Computed values

[MACE-MPA-0 (machine-learned potential)] Cu2SnP2 (space group P-3m1), (10-11) surface, 11.8 Å film: surface energy = 0.39 J/m2
[GGA-PBEsol] DyNi₂P₂(100) (space group I4/mmm, tetragonal), 3.8 Å film: surface energy = 1.66 J/m2
[r2SCAN+SOC] Pd2Sn4Sb (space group R-3m), (10-11) surface, 7.7 Å film (remark: doubtful: it includes the strain energy of another functional's geometry): surface energy = 0.49 J/m2
[MS0] TaMo₅(101̄0) (space group P3̄m1, trigonal), 15.5 Å film (remark: doubtful: it includes the strain energy of another functional's geometry): surface energy = 3.27 J/m2
[HSE] fergusonite terbium orthoniobate(010), 5.5 Å film (remark: doubtful: it includes the strain energy of another functional's geometry): surface energy = 1.21 J/m2
[r²SCAN] LaPtSbO₆(112̄0) (space group P312, trigonal), 7.9 Å film: surface energy = 1.59 J/m2
[HSE] Ag₅SF₄(110) (space group I4/m, tetragonal), 11.0 Å film (remark: doubtful: it includes the strain energy of another functional's geometry): surface energy = 0.38 J/m2
[r2SCAN+SOC] alpha-WB (space group I41/amd), (100) surface, 4.7 Å film (remark: doubtful: it includes the strain energy of another functional's geometry): surface energy = 3.71 J/m2
[GGA-PBEsol] Ge₃Se₄(110) (space group C2/m, monoclinic), 3.6 Å film: surface energy = 0.33 J/m2
[r²SCAN] Zr₃Pt₂PdZn₃(101̄0) (space group P6̄2m, hexagonal), 18.6 Å film: surface energy = 2.08 J/m2
[SCAN+rVV10] MnAlSi(010) (space group Pnma, orthorhombic), 9.1 Å film (remark: doubtful: it includes the strain energy of another functional's geometry): surface energy = 2.50 J/m2
[PET-OMAD-S (machine-learned potential)] CuPtSb(110) (space group F4̄3m, cubic), 12.9 Å film: surface energy = 0.98 J/m2
[GGA-PBEsol] LaCuIn(101̄0) (space group P6̄2m, hexagonal), 19.3 Å film: surface energy = 1.18 J/m2
[GGA-PBEsol] LaZnPS(112̄0) (space group R3̄m, rhombohedral), 4.3 Å film: surface energy = 0.53 J/m2
[MACE-MPA-0 (machine-learned potential)] copper aluminum selenide (CuAlSe₂) (space group R3m, rhombohedral), (112̄0)-oriented surface, 9.9 Å film: surface energy = 0.25 J/m2
[GGA-PBEsol] Ca₄PtAu(101) (space group P4/mmm, tetragonal), 8.1 Å film: surface energy = 0.52 J/m2
[HISS] SrNi2In2 (space group C2/m), (001) surface, 9.6 Å film (remark: doubtful: it includes the strain energy of another functional's geometry): surface energy = 1.04 J/m2
[BLYP] Y₃AlSe₂(001) (space group Immm, orthorhombic), 19.0 Å film (remark: doubtful: it includes the strain energy of another functional's geometry): surface energy = 0.70 J/m2
[HISS] Cu2NiAsS4 (space group I-42m), (100) surface, 13.0 Å film (remark: doubtful: it includes the strain energy of another functional's geometry): surface energy = 0.28 J/m2
[HSE03] Y₄Au₅In(110) (space group P4/mmm, tetragonal), 10.0 Å film (remark: doubtful: it includes the strain energy of another functional's geometry): surface energy = 0.89 J/m2
[GGA-PBEsol] Ti2Co (space group I4/mmm), (110) surface, 10.4 Å film: surface energy = 2.17 J/m2
[r²SCAN] Y3Co (space group Pnma), (001) surface, 15.4 Å film: surface energy = 1.19 J/m2
[WC] elemental rubidium (Rb) (space group I4/mmm, tetragonal), (001)-oriented surface, 16.0 Å film: surface energy = 0.22 J/m2
[HSEsol] TiV5Mn4 (space group P4/mmm), (101) surface, 11.2 Å film (remark: doubtful: it includes the strain energy of another functional's geometry): surface energy = 3.71 J/m2